First-principles data

When neutral Bi on the Te site (next to 2 Sb) in monoclinic BiSb3Te6 [Cm, #8] (30-atom supercell) is calculated with PBE+D3(BJ), the average outward movement of the atoms coordinating the defect site is -0.022 Å and the maximum change in position of a host atom is 0.253 Å.
We ran optB88-vdW on a two-dimensional crystal of Hf3VSe8 (remark: doubtful) and found that its vacuum work function is 5.5 eV.
When monoclinic La2ScInO6 [P21/c, #14] is calculated with SevenNet-0 (machine-learned potential), the Hill shear modulus is 59.45 GPa and the Young's modulus (Voigt–Reuss–Hill average) is 156.3 GPa.
When an orthorhombic Hf3CN2(001) slab [Immm, #71] (t_film = 14.5 Å) is calculated with PBEsol, the vacuum work function is 2.9 eV.
We ran r2SCAN+D3(BJ)-ATM on trigonal AlGaI6O18 [P3, #143] and found that its average ε∞ is 3.873, its long-wavelength refractive index n∞ averaged over polarisation directions is 1.968 and its optical birefringence (extraordinary minus ordinary) is -0.098.
We ran PBEsol on a (001) film of SnO2 (about 8 Å thick, with S for the outermost O) and found that its theoretical direct band gap is 0.817 eV.
When the (111) surface of diamond cubic Si [Fd-3m] (12.6 Å film, hydrogen-capped) is calculated with r²SCAN, the theoretical direct band gap is 2.073 eV. Experimentally, bulk Si (Fd-3m) has a smallest direct gap of 3.5 eV (approximate value).
When a Bi dopant on a Pt site in orthorhombic RhPtO4 [Cmmm, #65] (1 out of 4) is calculated with LDA (remark: doubtful: it includes the strain energy of another functional's geometry), the substitution energy is 0.2 eV.
We ran LDA on a Sn dopant on an Al site (next to 9 Al and 3 Co) in trigonal cobalt aluminide (CoAl) [P-3m1, #164] (x_Sn = 16.7%) and found that its N(E) within ~0.4 eV of EF is 0.892 states/eV per atom, its spin polarization near EF is -52.56 %, its net μ_spin per cell is 8.872 Bohr magnetons and its highest spin moment of any atom is 1.876 Bohr magnetons.
When monoclinic TiV7Al4C4 [Pm, #6] is calculated with r²SCAN, the formation enthalpy is -0.6 eV atom⁻¹.
We ran WC on trigonal LiCuClBr [P3m1, #156] and found that its theoretical direct band gap is 0.995 eV.
We ran r²SCAN on orthorhombic Fe3Co [Cmmm, #65] (remark: doubtful: it includes the strain energy of another functional's geometry) and found that its formation enthalpy is -0.1 eV atom⁻¹.
We ran PBE0@PBE on a two-dimensional crystal of monoclinic hafnium trisulfide (HfS3) [P21/m, #11] (2 monolayers) and found that its theoretical E_gap is 2.7 eV. As measured, bulk HfS3 (ZrSe3 type, P21/m) has an optical gap of 2.8 eV (optical absorption).
We ran LDA on Si substituting for Ga (site 1 of 2) in AlGaAs2 [Cm] (25% Si) and found that its theoretical maximum gap around the Fermi energy is 0.531 eV and its theoretical highest occupied to lowest unoccupied eigenvalue gap is 0.000 eV.
We ran PBE on the (110) surface of zinc-blende InP [F-43m] (4.2 Å film) and found that its valence band maximum below the vacuum level is 5.3 eV. Experimentally, the (110) surface of InP (F-43m) has an ionisation energy of 5.68 eV (single crystal, (110) face, photoelectric threshold).
We ran PBEsol on Al6As2PSb3 [P31m] and found that its orientationally averaged effective hole mass (harmonic average) is 0.245 m0 and its alloy formation enthalpy from the P3m1 parent compounds Al2AsSb and Al2PSb is -1.142 meV per atom.